DFT results

Al2TiO5 (Cmc21) was studied in r2SCAN, where its effective e$_{33}$ along the optimum direction equals 0.14 C/m², its highest longitudinal piezoelectric charge constant d equals 0.8 pC/N, its maximum shear piezoelectric coefficient d equals 5.6 pC/N, its magnitude of the piezoelectric charge constant under hydrostatic pressure equals 1.3 pC/N, its maximum longitudinal piezoelectric voltage coefficient g$_{33}$* equals 6.6 mV m/N and its max. thickness-mode k² equals 0.1 %. tetragonal CuIn$_{5}$Te$_{8}$ (P$\bar{4}$2m) was studied in r2SCAN+rVV10 and r2SCAN, where its effective e$_{33}$ along the optimum direction equals 0.18 C/m², its highest longitudinal piezoelectric charge constant d equals 4.0 pC/N, its maximum shear piezoelectric coefficient d equals 7.2 pC/N, its magnitude of the piezoelectric charge constant under hydrostatic pressure equals 0.0 pC/N, its maximum longitudinal piezoelectric voltage coefficient g$_{33}$* equals 34.7 mV m/N and its max. thickness-mode k² equals 0.5 %.